[transition-state theory on HSE06-D3(BJ)//r2SCAN+rVV10 with a CCSD(T) cluster correction] α-cristobalite SiO2(101) at a hydroxyl coverage of 4.9 nm⁻² (one OH per silanol Si), reaction O-SnI3* + H2O → O-SnI2(OH)* + HI (co-reactant's ligand exchange; following O-H* + SnI4 → O-SnI3* + HI; the grafted Sn is bonded to one O of the surface), periodic cell with a 1.63 nm² cross section (remark: r2SCAN+rVV10 missed its lab check on barriers; the products lie above the transition state; the saddle may be that of another motion): log10 of the reaction rate per free site (s⁻¹) from the gas phase at 1 Torr and 100 °C = -6.8, log10 of the reaction rate per free site (s⁻¹) from the gas phase at 1 Torr and 200 °C = -5.3, log10 of the reaction rate per free site (s⁻¹) from the gas phase at 1 Torr and 300 °C = -4.3, log10 of the reaction rate per free site (s⁻¹) from the gas phase at 1 Torr and 400 °C = -3.6, common logarithm of the rate coefficient in s⁻¹ for reaction from the adsorbed state at T = 100 °C = -3.8, common logarithm of the rate coefficient in s⁻¹ for reaction from the adsorbed state at T = 200 °C = -0.5
[transition-state theory on rev-vdW-DF2//r2SCAN+rVV10] Ge(111), with one Br on each top Ge atom, etch step (*Ge)3GeBr + H2O(g) → (*Ge)3Ge(OH) + HBr(g) (H2O replacing Br), 1.25 nm² cell (remark: r2SCAN+rVV10 missed its lab check on barriers): log10 of the reaction rate per free site (s⁻¹) from the gas at 1 Torr and 25 °C = -17.4, log10 of the reaction rate per free site (s⁻¹) from the gas at 1 Torr and 250 °C = -9.5, log10 of the reaction rate per free site (s⁻¹) from the gas at 1 Torr and 600 °C = -5.1, log10 of the unimolecular rate constant in s⁻¹ at 25 °C, adsorbed state to transition state = -10.1
[transition-state theory on RPBE//r2SCAN+rVV10] hydrogen-terminated silicon (110) with one Si-H bond per top-layer atom, etch step Br2(g) → Br (held as an anion, near the surface but with no covalent bond to it) + Br (on a further Si and its neighbour Si), with the surface's Si-Si parted (the first reaction of Br2 near the Si-Si chain bond of (*Si)(*SiH)2SiBr), periodic slab with a lateral area of 1.25 nm² (remark: r2SCAN+rVV10 missed its lab check on barriers; a lower path may exist; another bond may react more easily): log10 of the reaction rate per free site in s⁻¹ from the gas phase at 1 Torr and 25 °C = -14.1, log10 of the reaction rate per free site in s⁻¹ from the gas phase at 1 Torr and 250 °C = -7.1, log10 of the reaction rate per free site in s⁻¹ from the gas phase at 1 Torr and 600 °C = -3.3